{"compound": "Br⁻ production by DEA to gas-phase SiHBr₂ with SiHBr as the neutral fragment", "method": "ωB97M-V//ωB97X-D3(BJ)", "remark": "not checked against measurements", "thermochemical onset at 0 K [eV]": -0.76}
{"compound": "ion-pair production in the gas phase (e + SeOCl → SeCl⁺ + O⁻ + e)", "method": "ωB97M-V//ωB97X-D3(BJ)", "remark": "not checked against measurements", "thermochemical onset at 0 K [eV]": 11.70}